Calculated properties

HSE06 ΔSCF on r²SCAN+rVV10 geometries run on Si0.5Ge0.5(100), with OH on each dimer's Si and H on its Ge, on alternate sides of the row, C atom (in C5H8O2; bonded to O and 2 C) of reacted acetylacetone (enol) (inserted into a surface Ge-Si bond), coverage 0.82 per nm² (remark: not checked against measurements; one random arrangement of the alloy; other products may be lower; less sure, as electrons probably drifted into a level that the hole pulls down) finished: ΔE_b(C 1s) relative to the C site in an isolated Hacac molecule bonded to O and 2 C (non-H neighbors at 1.31, 1.38 and 1.49 Å) = -2.28 eV
PBEsol ΔSCF on r²SCAN+rVV10 geometries run on Ir(111), with a quarter layer of O in fcc hollows (2×2), C atom (bonded to O and 2 C, and to O of the surface) of intact adsorbed hexafluoroacetylacetone (enol), coverage 0.98 per nm² (remark: not checked against measurements; a bond of the surface opens) finished: core-level C 1s binding-energy shift (relative to C bonded to O and 2 C in gaseous Hhfac, 1.31, 1.36 and 1.52 Å from its heavy neighbours, after adding the adsorbate-free surface's work function) = -1.00 eV
r²SCAN ΔSCF on r²SCAN+rVV10 geometries run on dehydrated amorphous SiO2 with strained, exposed Si sites and 1.4 free OH/nm², C atom (in C3H7O; bonded to H, O and 2 C) of reacted iPrOH (split into C3H7O (on Si) and H (on O)), coverage 0.69 per nm² (remark: not checked against measurements; one small patch, and a learned potential made the glass; the surface is metastable, as it has a lower form; other products may be lower) finished: core-level C 1s binding-energy shift (relative to C bonded to H, O and 2 C in gaseous iPrOH) = 0.30 eV, initial-state part of the C 1s shift (relative to C bonded to H, O and 2 C in gaseous iPrOH) = 1.15 eV, final-state (screening) part of the C 1s shift (relative to C bonded to H, O and 2 C in gaseous iPrOH) = -0.85 eV
HSE06 ΔSCF on r²SCAN+rVV10 geometries run on hydrogen-passivated Si(100)-2×1 surface with a single H on every dimer atom, C atom (in C2H6N; bonded to 3 H and N; one of 2 alike) of reacted Sn(NMe2)4 (split into C6H18N3Sn (on Si) and C2H6N (on Si)), coverage 0.85 per nm² (remark: not checked against measurements; other products may be lower) finished: C 1s core-level shift (CLS) referenced to C with 3 H and one N as bonded neighbors in the isolated Sn(NMe2)4 molecule = -1.19 eV
HSE06 ΔSCF on r²SCAN+rVV10 geometries run on a-HfO2 with OH coverage of 6.7 nm⁻², C atom (bonded to H, 2 C and Mg; one of 6 alike) of intact adsorbed MgCp2, coverage 0.84 per nm² (remark: not checked against measurements; one small patch, and a learned potential made the glass; partly dissociated, with a bond stretched by over 18%) finished: shift in carbon 1s binding energy from that of carbon bonded to H, 2 C and Mg in gaseous bis(cyclopentadienyl)magnesium = -1.94 eV
r²SCAN ΔSCF on r²SCAN+rVV10 geometries run on β-Si3N4 (0001) with surface densities of 6.0 nm⁻² for NH2 and 6.0 nm⁻² for NH, C atom (in C2H5Zn; bonded to 2 H, C and Zn) of the adsorbed product of the step N-H* + ZnEt2 → N-ZnEt* + C2H6, coverage 0.67 per nm² (remark: not checked against measurements; the product may have lower forms) finished: core-level C 1s binding-energy shift (relative to C bonded to 2 H, C and Zn in gaseous ZnEt2) = -2.00 eV, initial-state part of the C 1s shift (relative to C bonded to 2 H, C and Zn in gaseous ZnEt2) = -0.88 eV, final-state (screening) part of the C 1s shift (relative to C bonded to 2 H, C and Zn in gaseous ZnEt2) = -1.12 eV
r²SCAN ΔSCF run on 4H-silicon carbide, defect pair of an arsenic-for-silicon substitution and a carbon vacancy, 4H polytype, charge +1, on the C site with 4 Si at 1.88 to 1.90 Å and the Si site with 4 C at 1.89 to 1.90 Å, atom: C with 3 Si at 1.86 to 1.88 Å and 1 As at 1.97 Å, 2.0 Å from the defect (remark: such values missed their lab check) finished: C 1s binding energy shift with respect to the corresponding site in the pristine bulk = 0.55 eV, C 1s core-level binding energy shift relative to the average over C sites in the perfect crystal = 0.57 eV, initial-state C 1s binding-energy shift with respect to the corresponding site in the pristine crystal = 0.75 eV, screening contribution to the C 1s binding-energy shift with respect to the corresponding site in the pristine crystal = -0.20 eV
RPBE ΔSCF on r²SCAN+rVV10 geometries run on TiN(100) (clean surface), C atom (bonded to H, O and 2 C) of intact adsorbed iPrOH, coverage 0.86 per nm² (remark: not checked against measurements; the hole is probably overscreened in this small cell) finished: core-level C 1s binding-energy shift (relative to C bonded to H, O and 2 C in gaseous iPrOH, after adding the adsorbate-free surface's work function) = -1.61 eV
r²SCAN ΔSCF on r²SCAN+rVV10 geometries run on bare W(110), C atom (in C8H13Pt; bonded to 3 H and Pt) of reacted Pt(MeCp)Me3 (split into C8H13Pt (on W) and CH3 (on W)), coverage 0.88 per nm² (remark: not checked against measurements; other products may be lower) finished: ΔBE(C 1s) vs. C bonded to 3 H and Pt in MeCpPtMe3(g), after adding the work function Φ of the adsorbate-free surface = -1.10 eV, initial-state part of the C 1s shift (relative to C bonded to 3 H and Pt in gaseous Pt(MeCp)Me3, after adding the adsorbate-free surface's work function) = 1.08 eV, final-state (screening) part of the C 1s shift (relative to C bonded to 3 H and Pt in gaseous Pt(MeCp)Me3, after adding the adsorbate-free surface's work function) = -2.18 eV
HSE06 ΔSCF run on model 4 of a 4H-SiC slab with SiO2-covered polar surfaces, C atom (bonded to 1 C at 1.64 Å and 3 Si at 1.92 to 1.94 Å; 2.1 Å from the defect's centre; 1.3 Å into the 4H-SiC from the interface at the Si face (0001) of 4H-SiC) at a C dangling bond (backed by three C, a C on a Si site of the top layer) with added Cl (charge 0; at the interface at the Si face (0001) of 4H-SiC) in a stack (remark: atoms' shifts narrowly missed their lab check; one small model of the interface) finished: C 1s core-level shift (CLS) referenced to the average binding energy inside the 4H-SiC with the defect absent = 0.80 eV
PBEsol ΔSCF on r²SCAN+rVV10 geometries run on bare Mo(110), C atom (bonded to 3 H and N; one of 6 alike) of intact adsorbed ZrCp(NMe2)3, coverage 0.89 per nm² (remark: not checked against measurements) finished: C 1s BE shift (adsorbate-free surface WF added, ref. C bonded to 3 H and N in ZrCp(NMe2)3 gas) = -0.37 eV
HSE06 ΔSCF on r²SCAN+rVV10 geometries run on bare GaAs(110), C atom (bonded to 3 H and C; one of 2 alike) of intact adsorbed acetylacetone (enol), coverage 0.74 per nm² (remark: not checked against measurements) finished: C 1s core-level shift (CLS) referenced to the C atom bonded to 3 H and one C, 1.49 Å from the adjacent heavy atom, in an isolated acetylacetone molecule = -0.75 eV
RPBE ΔSCF on r²SCAN+rVV10 geometries run on NiAl(110) (clean surface), C atom (bonded to O and Cr; one of 4 alike) of intact adsorbed Cr(CO)6, coverage 1.08 per nm² (remark: not checked against measurements; at best metastable, as a reacted form is lower) finished: ΔBE(C 1s) vs. C bonded to O and Cr in Cr(CO)6(g), bare-surface work function added = -2.49 eV
r²SCAN ΔSCF on r²SCAN+rVV10 geometries run on hydroxylated (0001) surface of hexagonal La2O3 with 10.0 OH groups per nm², C atom (in C6H16HfN2; bonded to 3 H and C; one of 2 alike) of the adsorbed product of the step O-H* + O-Hf(NEtMe)3* → (O)2Hf(NEtMe)2* + HNEtMe (earlier: Hf(NEtMe)4 binds at O-H and loses NEtMe as HNEtMe), coverage 0.83 per nm² (remark: not checked against measurements; one of several forms of this termination; the surface is metastable, as it has a lower form; the product may have lower forms; a little less sure, as it converged slowly) finished: shift in C 1s binding energy from that of C bonded to 3 H and another C in tetrakis(ethylmethylamino)hafnium vapour = -1.52 eV, final-state (screening) part of the C 1s shift (relative to C bonded to 3 H and C in gaseous Hf(NEtMe)4) = -0.84 eV
PBEsol ΔSCF on r²SCAN geometries run on wurtzite aluminum nitride (P63mc, no. 186), carbon-for-aluminum substitution, charge -1, atom: C with 3 N at 1.58 to 1.59 Å and 2 Al at 2.21 to 2.23 Å, part of the defect (remark: such values missed their lab check) finished: C 1s BE shift referenced to the carbon-on-nitrogen defect with charge -1 = 5.22 eV
r²SCAN ΔSCF on r²SCAN+rVV10 geometries run on RuAl(110) (clean surface), C atom (bonded to 3 H and C; one of 2 alike) of intact adsorbed ZnEt2, coverage 1.00 per nm² (remark: not checked against measurements; at best metastable, as a reacted form is lower) finished: C 1s binding energy shift relative to C bonded to 3 H and C in gas-phase diethylzinc, after adding the work function of the adsorbate-free surface = -1.25 eV, initial-state part of the C 1s shift (relative to C bonded to 3 H and C in gaseous ZnEt2, after adding the adsorbate-free surface's work function) = 0.97 eV, final-state (screening) part of the C 1s shift (relative to C bonded to 3 H and C in gaseous ZnEt2, after adding the adsorbate-free surface's work function) = -2.22 eV